Computed values

We ran r²SCAN with HSE06 band edges on Cl$_{O}$ in NbSbO$_{4}$ (Pna2$_{1}$, #33) (site 4a at 0.08 0.7 0.44, in the growth that favours it most) (remark: further charges may be stable) and found that its defect formation energy of the +1 charge state for E$_{F}$ at the valence band edge is -1.00 eV.
When Mn$_{Ni}$ in AgNiSbS$_{3}$ (P2$_{1}$2$_{1}$2$_{1}$, #19) (in the growth that favours it most) is calculated with r²SCAN with HSE06 band edges (remark: further charges may be stable), the defect formation energy of the +1 charge state for E$_{F}$ at the valence band edge is -0.25 eV and the defect formation energy of the 0 charge state for E$_{F}$ at the valence band edge is 1.32 eV.
We ran r²SCAN with HSE06 band edges on O$_{i}$ in Cs$_{3}$IO$_{5}$ (Cmcm, #63) (in equilibrium with the phases into which the crystal would decompose) and found that its defect formation energy of the +1 charge state for E$_{F}$ at the valence band edge is 0.50 eV.
When S on F's site in Zr(PO4)F (C2/c) (in the growth that favours it most) is calculated with r²SCAN with HSE06 band edges (remark: further charges may be stable), the defect formation energy of the +1 charge state for E$_{F}$ at the valence band edge is 0.25 eV.
We ran r²SCAN with HSE06 band edges on Co$_{Ba}$ in rhombohedral barium metatitanate (R3m, #160) (in the growth that favours it most) and found that its defect formation energy of the +3 charge state for E$_{F}$ at the valence band edge is -1.07 eV, its defect formation energy of the +2 charge state for E$_{F}$ at the valence band edge is -1.49 eV, its defect formation energy of the +1 charge state for E$_{F}$ at the valence band edge is 0.07 eV and its defect formation energy of the 0 charge state for E$_{F}$ at the valence band edge is 1.75 eV.
When Zr$_{Hf}$ in ordered Hf$_{0.875}$Zr$_{0.125}$O$_{2}$ (P-1, #2) (site 2i at 0.33 0.09 0.97, in the growth that favours it most) is calculated with r²SCAN with HSE06 band edges, the defect formation energy of the 0 charge state for E$_{F}$ at the valence band edge is 0.01 eV.
We ran r²SCAN with HSE06 band edges on Hf$_{Zr}$ in zirconium(IV) pyrophosphate (Pnnm, #58) (in the growth that favours it most) (remark: The perfect crystal gains by a distortion that a defect or a carrier set off in another calculation, so it is probably unstable at 0 K, and these numbers are for the undistorted form) and found that its defect formation energy of the 0 charge state for E$_{F}$ at the valence band edge is 0.20 eV.
When As$_{Hf}$ in baddeleyite-type hafnium(IV) oxide (in the growth that favours it most) is calculated with r²SCAN with HSE06 band edges, the defect formation energy of the +1 charge state for E$_{F}$ at the valence band edge is -0.82 eV, the defect formation energy of the 0 charge state for E$_{F}$ at the valence band edge is 1.77 eV and the defect formation energy of the -1 charge state for E$_{F}$ at the valence band edge is 3.69 eV.
We ran r²SCAN with HSE06 band edges on Vac$_{O}$ in Cd$_{4}$OS$_{3}$ (Pmn2$_{1}$, #31) (in the growth that favours it most) (remark: further charges may be stable) and found that its defect formation energy of the +2 charge state for E$_{F}$ at the valence band edge is -1.42 eV, its defect formation energy of the +1 charge state for E$_{F}$ at the valence band edge is -0.01 eV and its defect formation energy of the 0 charge state for E$_{F}$ at the valence band edge is 0.51 eV.
When Mg$_{i}$ in magnesium silver antimonide (I-4c2, #120) (in the growth that favours it most) is calculated with r²SCAN with HSE06 band edges (remark: further charges may be stable), the defect formation energy of the +2 charge state for E$_{F}$ at the valence band edge is 1.20 eV, the defect formation energy of the +1 charge state for E$_{F}$ at the valence band edge is 1.48 eV and the defect formation energy of the 0 charge state for E$_{F}$ at the valence band edge is 1.78 eV.
We ran r²SCAN+rVV10 with HSE06 band edges on Mn$_{In}$ in InAl$_{2}$As$_{3}$ (Cc, #9) (in the growth that favours it most) and found that its defect formation energy of the 0 charge state for E$_{F}$ at the valence band edge is 1.28 eV.
We ran r²SCAN with HSE06 band edges on Pb on Bi's site in Bi2Si2O7 (C2/m) (in the growth that favours it most) and found that its defect formation energy of the +1 charge state for E$_{F}$ at the valence band edge is -0.22 eV.